DFT results

r2SCAN run on CeZrTaN3 (space group P21/m) finished: reflectance (450 nm) = 35 %, reflectance (550 nm) = 42 %, reflectance (633 nm) = 45 %, reflectance (650 nm) = 45 %
r2SCAN run on Sc3Nb (space group I4/mmm) finished: reflectance (450 nm) = 55 %, reflectance (550 nm) = 53 %, reflectance (633 nm) = 59 %, reflectance (650 nm) = 60 %
r2SCAN run on Ca4MgAg5 (space group P4/mmm) finished: reflectance (450 nm) = 66 %, reflectance (550 nm) = 75 %, reflectance (633 nm) = 75 %, reflectance (650 nm) = 75 %
r2SCAN run on SrHfAs2 (space group R-3m) finished: reflectance (450 nm) = 28 %, reflectance (550 nm) = 45 %, reflectance (633 nm) = 45 %, reflectance (650 nm) = 45 %
r2SCAN run on NiPtP (space group P21/m) finished: reflectance (450 nm) = 44 %, reflectance (550 nm) = 49 %, reflectance (633 nm) = 56 %, reflectance (650 nm) = 57 %
r2SCAN run on Ti6PdSb2 (space group P-62m) finished: reflectance (450 nm) = 47 %, reflectance (550 nm) = 51 %, reflectance (633 nm) = 56 %, reflectance (650 nm) = 57 %
r2SCAN run on Ba3Au2Zn4 (space group C2/m) finished: reflectance (450 nm) = 55 %, reflectance (550 nm) = 66 %, reflectance (633 nm) = 64 %, reflectance (650 nm) = 64 %
r2SCAN run on Sc5HfAg4 (space group P4/mmm) finished: reflectance (450 nm) = 44 %, reflectance (550 nm) = 40 %, reflectance (633 nm) = 48 %, reflectance (650 nm) = 51 %
r2SCAN run on Eu2In (space group Pnma) finished: reflectance (450 nm) = 43 %, reflectance (550 nm) = 48 %, reflectance (633 nm) = 50 %, reflectance (650 nm) = 51 %
r2SCAN run on YbZn11 (space group I41/amd) finished: reflectance (450 nm) = 73 %, reflectance (550 nm) = 72 %, reflectance (633 nm) = 69 %, reflectance (650 nm) = 69 %
r2SCAN run on Pd2PtZn5 (space group I4/mmm) finished: reflectance (450 nm) = 47 %, reflectance (550 nm) = 68 %, reflectance (633 nm) = 77 %, reflectance (650 nm) = 79 %
r2SCAN run on Cu2Zn5 (space group C2/c) finished: reflectance (450 nm) = 65 %, reflectance (550 nm) = 55 %, reflectance (633 nm) = 45 %, reflectance (650 nm) = 53 %